crystal  symmetry  method  result
Sn5N2Se10  I-4  DFT-r2SCAN  enthalpy of formation -0.32 eV/atom
Cr$_{3}$MnLi$_{4}$O$_{8}$  No. 12  r2SCAN+U  calculated VBM–CBM gap 1.44 eV
Sr$_{2}$SiS$_{4}$  No. 11  r2SCAN+rVV10  total magnetic moment per atom 0.00 μ_B/atom
Ni$_{8}$NbTe$_{2}$  No. 147  r2SCAN+rVV10  enthalpy of formation 0.02 eV/atom